| formula | symmetry | system | method | remark | result |
|---|---|---|---|---|---|
| amorphous SiO2 with 4.1 OH per nm² | - | reaction O-[C4H12NSi]* + WCl5 → O-WCl4* + [C4H12NSi]Cl at a full inhibitor layer of bis(dimethylamino)dimethylsilane (bound by SiMe2(NMe2)2 + H* → SiC4H12N* + C2H7N; 2.1 per nm²), 1.45 nm² cell | r²SCAN+rVV10 | one patch of a glass that a learned potential made; the slab has a lower form | reacting Si–Cl bond distance at the saddle point 2.45 Å; reacting W–O bond distance at the saddle point 2.38 Å; reacting Si–O bond distance at the saddle point 2.01 Å; reacting W–Cl bond distance at the saddle point 2.36 Å |
| the aqueous oxidation of the Ge-H bond of GeH(GeH3)2-H (a cluster model of germanium) by H2O2 | - | 1 further explicit water, etchant at 1 mol/L, one-step oxidation | ωB97M-V/SMD//B3LYP-D4 | this method missed its lab check; B3LYP-D4 and ωB97M-V disagree, so the saddle may be misplaced; probably too high, as this functional overestimates saddles with a long O-O bond; ωB97M-V's barriers for Ge and SiGe are far above those from measured etch rates | largest free energy barrier at 25 °C measured from the reactants or any preceding minimum 163.4 kJ/mol; decadic logarithm of the Eyring–Polanyi rate per bond in s⁻¹ at 25 °C with etchant at 1 mol dm⁻³ -15.8; log_10 of the second-order transition-state theory rate constant per bond in M⁻¹ s⁻¹ (25 °C, dilute limit) -15.8 |
| MoF₃ on a tetragonal MoSi₂(110) surface terminated by both Mo and Si atoms | - | - | detailed balance with unit sticking on rev-vdW-DF2 | this method missed its lab check on binding energies | log10 of the desorption rate constant in s⁻¹ at 200 °C -24.1; log10 of the desorption rate constant in s⁻¹ at 300 °C -16.8; log10 of the desorption rate constant in s⁻¹ at 400 °C -11.7 |
| Na on Mo's site in free-standing monolayer 2H-MoS2 | - | - | r²SCAN+rVV10+SOC | such values missed their lab check | transition level ε(-1/-2) measured from the VBM 1.94 eV; transition level ε(-1/-2) measured down from the CBM -0.21 eV; vacuum-aligned ε(-1/-2) -4.19 eV |
| a-InGaZnO (In:Ga:Zn = 2:1:2) | - | Ga atom (with a share of the trapped electrons; neighbours O at 1.91, 1.99 and 2.05 Å; nearest metal In at 3.09 Å; 1.56 Å from the defect) at an O vacancy holding one H (charge -1; as H on metal; the missing O was bonded to 3 In and 1 Ga; nearest metals Ga at 1.6 Å, In at 2.2 Å, In at 2.4 Å, In at 2.5 Å and Ga at 3.4 Å) | r2SCAN | a learned potential made the glass; the structure isn't a minimum in HSE06; it may ionize in a larger cell; metals trap two of the electrons, and in HSE06 such forms are almost never as stable as charge +1 | sphere-projected s population difference for the same atom (defective minus defect-free) 0.17 |
| gas-phase reaction OCHNCO → NCHO + CO | - | - | a collision-limit estimate on PBE0-D3(BJ) with Lindemann falloff | not checked against measurements; the products need a change of spin | log10 of the upper limit to the rate constant in s⁻¹ at 300 °C in 100 Pa of N₂ -18.5 |
| second transition state in the aqueous oxidation of the Si-Ge bond of Si(GeH3)3-GeH3 (a cluster model of SiGe) by HO2⁻ | - | 3 further explicit waters, etchant at 1 mol/L, multistep oxidation; at this point: Ge-O forms, Si-Ge breaks and O-O breaks | ωB97M-V/SMD//B3LYP-D4 | - | Wiberg bond order (WBO) of the silicon–germanium bond to the leaving group 0.68; intrinsic atomic orbital partial charge on the central silicon atom 0.41 e; partial charge on the leaving germanium from intrinsic atomic orbital analysis 0.21 e |
| gas-phase negative ion formation via e⁻ + TiH₂Cl₂ → TiH₂Cl⁻ + Cl | - | - | B2GP-PLYP-D3(BJ)//ωB97X-D3(BJ) | not checked against measurements | thermochemical onset at 0 K 2.95 eV |
| aqueous-phase rupture of the Si–O linkage in Si(OH)F₂-OSiH₃, a cluster mimicking SiO₂, by HF₂⁻ in the presence of NH₄⁺ | - | 3 further explicit waters, etchant at 1 mol/L, its parts already together, an alternative to the lowest path found, associative path | ωB97M-V/SMD//B3LYP-D4 | this method missed its lab check | largest free energy barrier at 25 °C measured from the reactants or any preceding minimum 40.0 kJ/mol |
| gas-phase reaction GaH2Me → GaH + CH4 | - | - | PBE0-D3(BJ) | not checked against measurements | one-step enthalpy of the transition state relative to the reactants at 298 K 255.9 kJ/mol; single-step entropy of the transition state relative to the reactants at 298 K and 1 bar 12 J/(mol K) |
| amorphous In-Ga-Zn oxide (In:Ga:Zn = 2:2:1) | - | O atom (neighbours In at 2.02 Å (which has 5 O), In at 2.06 Å (5 O), In at 2.32 Å (6 O)), defect-free, quenched sample 3, 1 eV broadening, energy scale calibrated to ZnO's measured peak | r²SCAN with half a core hole | not checked against measurements; a learned potential made the glass | absolute height of the 1st of 2 peaks in the oxygen K-edge absorption spectrum 1.01 Mb; absolute height of the 2nd of 2 peaks in the oxygen K-edge absorption spectrum 0.72 Mb |
| gas-phase reaction Al(CH3)3 + Si(NH2)4 → Al(CH3)2(NH2) + Si(CH3)(NH2)3 | - | second reactant: a molecular model of an amino group; surface modeled: silicon nitride | transition-state theory with Eckart tunneling on ωB97M-V//ωB97X-D3(BJ) | not checked against measurements | decadic logarithm of the reaction rate constant in cm³ per molecule per second at 100 °C in the high-pressure limit -20.7; decadic logarithm of the reaction rate constant in cm³ per molecule per second at 200 °C in the high-pressure limit -19.6; decadic logarithm of the reaction rate constant in cm³ per molecule per second at 300 °C in the high-pressure limit -18.9; decadic logarithm of the reaction rate constant in cm³ per molecule per second at 400 °C in the high-pressure limit -18.4 |
| Ir_5 cluster on the clean TiN(100) surface | - | unreacted with the surface | RPBE | the same calculation in r2SCAN+rVV10 missed its lab check; a larger cell may hold a lower, longer shape | energy of the heaped or upright form less the flat-lying form -0.97 eV |
| 3C-silicon carbide | F-43m | tellurium incorporated on the carbon sublattice, charge +1, 1 unpaired electron, no free-carrier scattering, 1e20 defects/cm³ | r²SCAN + T-matrix and Boltzmann transport | this method missed its lab check on dopants that give free carriers; leaves out scattering by the defect's spin or reorientation | average defect scattering rate of 2 THz phonons from mass contrast alone 1.5 ns⁻¹; average defect scattering rate of 3 THz phonons from mass contrast alone 13 ns⁻¹; average defect scattering rate of 4 THz phonons from mass contrast alone 110 ns⁻¹; average defect scattering rate of 6 THz phonons from mass contrast alone 270 ns⁻¹; average defect scattering rate of 8 THz phonons from mass contrast alone 79 ns⁻¹; average defect scattering rate of 12 THz phonons from mass contrast alone 75 ns⁻¹ |
| decomposition of chemisorbed or physisorbed Hf(NH₃)Cl₂ to surface-bound Hf(NH₂)Cl₂ and H on Hf/N-terminated HfN(100) | - | - | optB88-vdW//rev-vdW-DF2 | this method puts whole depositions too far uphill; the program warned about an electronic state | ΔE_rxn (species adsorbed separately) -1.03 eV |
| W(CO)6 adsorbed on fluorinated wurtzite ZnO(10-10), with 11.9 F per nm² | - | coverage 0.75 per nm², intact | r²SCAN+rVV10 | the surface is metastable, as it has a lower form | min. nonbonded d(O···Zn), O in adsorbate, Zn in surface 2.89 Å; largest change in W–C bond distance upon adsorption -0.020 Å |
| gas-phase reaction ZnMe(OPh) → ZnMe + OPh | - | - | ωB97M-V//PBE0-D3(BJ) | not checked against measurements | bond strength as the dissociation enthalpy at T = 298 K 310.1 kJ/mol; ΔG_rxn at 298 K and 1 bar 264 kJ/mol; ΔG_rxn at 500 K and 1 bar 230 kJ/mol; ΔG_rxn at 700 K and 1 bar 196 kJ/mol |
| rupture of the Si–N bond of Si(NH₂)₂F-NHSiH₃ (a model cluster for silicon nitride) by a water molecule with the aid of the F⁻ anion in aqueous solution | - | 3 further explicit waters, etchant at 1 mol/L, associative path | r²SCAN-D4/SMD//B3LYP-D4 | this method missed its lab check | relative Gibbs energy of intermediate 3 (adduct, 25 °C, separated reactants = 0) 24.3 kJ/mol; TS4 Gibbs energy ΔG referenced to the separate reactants at 25 °C (Si–N bond rupture) 29.4 kJ/mol; relative free energy of the product complex (PC) at 25 °C, with the sum of the isolated reactants set to zero -45.9 kJ/mol |
| CsCl-type LiPb | - | - | r2SCAN | not checked against measurements; the lattice has imaginary phonons at 295 K in one or more functionals | total Fermi surface area, summed over both spins 36.6 Å⁻²; average Fermi velocity 15.7 ×10⁵ m/s; N(E_F) 0.325 states/(eV atom) |
| Sn-substituted ZrO₂ (monoclinic, P21/c) with a Sn cation fraction of 37.5% | - | stress-free, one quasi-random Zr20Sn12O64 cell | PBEsol | not checked against measurements; the monoclinic phase is strongly distorted | smallest of the three pseudocubic lattice parameters 5.068 Å; second-longest pseudocubic lattice parameter 5.150 Å; maximum pseudocubic lattice parameter 5.450 Å |
| Cu(111) (clean surface) | - | reaction RuCp2 → C10H9Ru* + H* (by C-H scission; RuCp2 = bis(cyclopentadienyl)ruthenium) at a full inhibitor layer of 3-hexyne (bound by hexyne → C6H9* + ½ H2; 2.7 per nm²), 1.48 nm² cell, gas at 10 Pa | transition-state theory on optB88-vdW//r²SCAN+rVV10 | not checked against measurements; an unconfirmed saddle; the inhibitors move aside, over an unknown barrier; with estimated vibrations | Arrhenius activation energy for reaction from the adsorbed state (250 °C) 1.98 eV; log10 of the rate constant from the adsorbed state in s⁻¹ at 250 °C -6.4; decadic logarithm of the reverse reaction rate constant, k in s⁻¹, at 250 °C 4.9; log10 of the reaction probability per surface collision at 250 °C -17.0 |
| gaseous RhBr(CO)3 | - | name: bromotricarbonylrhodium | PBE0-D3(BJ)//ωB97X-D3(BJ) | not checked against measurements | IE_v 9.13 eV; adiabatic ionization energy (AIE) 8.92 eV; vertical electron affinity EA_v 1.27 eV; adiabatic electron affinity E_ea 1.70 eV; anion VDE 2.59 eV |
| tetragonal (P42/nmc) HfO2 with Gd on 6.25% of the cation sites and compensating vacancies on 1.56% of the O sites | - | clamped to the polar phase's (001) plane at -1% biaxial strain, in its own lowest orientation, one quasi-random Hf30Gd2O63 cell | PBEsol | not checked against measurements | one third of the trace of the optical dielectric tensor 5.13 |
| gaseous 1,3-dimethylimidazol-2-ylidene (IMe) | - | N atom (bonded to 3 C; one of 2 alike), isolated molecule | r²SCAN+rVV10 | - | minimum bond distance r_min(N–C) 1.36 Å; max. N-C bond distance 1.45 Å |
| Au adatom on Ru(0001) | - | - | r²SCAN+rVV10 | the program warned about an electronic state | nearest-neighbour distance to Ru at the saddle point for the most facile hop 2.61 Å; height above the topmost atom of the clean surface at the saddle point of the lowest-barrier hop 2.20 Å; Bader charge at the saddle point of the lowest-barrier hop -0.27 e; magnitude of the adatom's Hirshfeld spin moment at the transition state of the lowest-barrier hop 0.00 μ_B |
| freestanding ZrO₂ membrane with (001) faces and 6 cation layers, derived from the polar oIII polymorph (Pca2_1) | - | polar axis c, with 2 × (O replaced by NH) on each face per 27 Å² cell, faces named by its polarization as cut | r²SCAN on r²SCAN+rVV10 geometries | not checked against measurements; the film left that phase as it relaxed, and what it became depends on the search; sensitive to the arrangement of H | difference in vacuum energy level, positively poled face minus negatively poled face 0.00 eV |
| cyclo[CH(SiCl₃)CHCHCHCH](a) → Cp(a) + SiCl₃(a) step on a CoSi₂(111) slab with Si termination | - | - | harmonic transition-state theory on r²SCAN+rVV10//rev-vdW-DF2 | the same calculation in rev-vdW-DF2 missed its lab check on barriers | decadic logarithm of the forward rate coefficient in s⁻¹ at 200 °C -1.1; decadic logarithm of the forward rate coefficient in s⁻¹ at 300 °C 1.1; decadic logarithm of the forward rate coefficient in s⁻¹ at 400 °C 2.6; log10 of the reverse rate coefficient in s⁻¹ per surface site at 300 °C, for unit coverages of the reacting species -7.3; log10 of the fraction of gas-phase collisions with the surface that lead to reaction at 300 °C -9.6 |
| amorphous Ga-Zn-O with Ga:Zn = 1:5 | - | Ga atom (neighbours O at 1.83, 1.83 and 1.87 Å; nearest metal Zn at 2.80 Å; 1.69 Å from the defect) with the most spin in its sphere at an O vacancy (charge +1; the missing O was bonded to 1 Ga and 3 Zn; nearest metals Ga at 1.7 Å, Zn at 1.8 Å, Zn at 2.8 Å, Zn at 2.8 Å and Zn at 3.1 Å) | r2SCAN | not checked against measurements; a learned potential made the glass; this method's Ga and In couplings were 30 to 70% too small in two measured radicals; the isotropic part lacks core polarization; this form is never the stable one in HSE06 | ⁶⁹Ga Fermi-contact hyperfine constant 1357 MHz; principal hyperfine parameter A_ii(⁶⁹Ga), smallest by absolute value 1291 MHz; principal ⁶⁹Ga HFCC (middle in magnitude) 1294 MHz; ⁶⁹Ga HFC tensor principal value of greatest magnitude 1486 MHz |
| InGaZnO₄ (amorphous) | - | In atom (bonded to 6 O; 3.95 Å from the defect) at an O vacancy holding one H (charge +1; as H on metal; the missing O was bonded to 1 In, 1 Ga and 2 Zn; nearest metals Ga at 1.9 Å, In at 2.3 Å, Zn at 2.6 Å, Zn at 3.1 Å and In at 3.6 Å) | LAK on r²SCAN geometries | such values missed their lab check, which had only other elements; a learned potential made the glass; includes a lasting rearrangement of the glass | ¹¹⁵In C_Q 102 MHz |
| clean (0001) facet of α-phase Al₂O₃ | - | ordered monolayer of the thiol C10H5F17S (R-SH → RS* + H*, R = 1H,1H,2H,2H-perfluorodecyl, H* on a surface anion), 2.56 molecules per nm², 1 per cell | r²SCAN+rVV10 on rev-vdW-DF2 geometries | this kind of calculation missed its lab check; such changes were mostly too negative | coating-induced work function change Δφ from the vacuum level shift under flat-band conditions 0.14 eV |
| a-InGaZnO (In:Ga:Zn = 5:1:6) | - | O atom (bonded to 1 Ga and 3 Zn; 3.48 Å from the defect) at interstitial H (charge +1; as a hydroxyl; nearest metals Zn at 2.3 Å, Zn at 2.5 Å, In at 2.5 Å, In at 2.7 Å and In at 2.9 Å) | HSE06 on r²SCAN geometries | such values missed their lab check; a learned potential made the glass | ¹⁷O quadrupolar coupling constant C_Q -3.43 MHz |
| GaN(10-10) slab, initially bare, with F surface coverage of 2.0 atoms per square nanometre | - | 0.99 nm² cell | r²SCAN+rVV10 | - | number of severed backbonds in the slab cell 0.0 |